First-principles data

## AlTe (C2/m)
r²SCAN+rVV10 results
density: 4.06 g/cm³
energy above competing phases: 10 meV/atom
cohesive energy: 3.56 eV/atom

## monoclinic ScOF
DFT-r2SCAN results
density: 3.87 g/cm³
energy above competing phases: -28 meV/atom
cohesive energy: 6.66 eV/atom

## cubic Pt2In3Sn (Pn-3m, No. 224)
DFT-r2SCAN results
density: 10.79 g/cm³
energy above competing phases: 0 meV/atom
cohesive energy: 4.22 eV/atom
states at Fermi level: 0.32 per eV per atom

## tetragonal Sc2Hf4TaN8 (I4/mmm, No. 139)
DFT-r2SCAN results
density: 10.14 g/cm³
energy above competing phases: 48 meV/atom
cohesive energy: 7.20 eV/atom
states at Fermi level: 0.19 per eV per atom

## Co2ZrGe (Fm-3m)
DFT-r2SCAN results
density: 8.51 g/cm³
energy above competing phases: 87 meV/atom
cohesive energy: 5.18 eV/atom
states at Fermi level: 0.18 per eV per atom

## BaGeO3 (P21/c)
DFT-r2SCAN results
density: 4.85 g/cm³
energy above competing phases: 20 meV/atom
cohesive energy: 5.37 eV/atom
observed: BaGeO3 (hexagonal): density 4.73 g/cm³

## cubic CdZnIn4Se4S4 (F-43m, No. 216)
DFT-r2SCAN results
density: 5.33 g/cm³
energy above competing phases: 18 meV/atom
cohesive energy: 3.20 eV/atom

## Ba2SrLa5Ga12 (Pmm2)
r²SCAN+rVV10 results
density: 5.82 g/cm³
energy above competing phases: 37 meV/atom
cohesive energy: 3.88 eV/atom
states at Fermi level: 0.48 per eV per atom